DFT results

solid Zn2(C7H21N2SSi2)2(Me)2 (C7H21N2SSi2 has SMILES C[S+]([N-][Si](C)(C)C)[N-][Si](C)(C)C), molecular solid, space group: P21/c, formula units per primitive cell: 4 by rev-vdW-DF2 -> dens. 1.290 g cm⁻³, unit-cell length along the unique axis 9.427 Å
solid Ti(C13H21)(C7H7) (C13H21 has SMILES CC(C)(C)c1cc[c-](C(C)(C)C)c1, C7H7 has SMILES C1=CC=C[CH-]C=C1), molecular crystal, SG P21/c, 4 f.u./primitive cell, hypothetical packing modeled on the Zr analog by rev-vdW-DF2 -> dens. 1.267 g cm⁻³, unit-cell length along the unique axis 9.830 Å
Y- and W-codoped o-Hf0.5Zr0.5O2 (Pca2₁), Y at 6.25% and W at 3.12% of the cation sublattice, relaxed lattice parameters and positions (zero stress), one Zr15Hf14Y2WO64 SQS, no configurational averaging by r2SCAN+rVV10 -> crystallographic density 8.073 g cm⁻³, effective frequency of the polar phonons 302 cm^-1
TiSi2 (No. 70), Hf randomly substituted for Ti, 74% of Ti sites, equivalent to 24.8 per 100 total lattice sites by DFT (PBEsol) -> volumetric mass density 7.28 g cm⁻³, relative volume difference from the pristine crystal with the same number of sites (uncertain by 0.5 percentage points or more) 10.9 %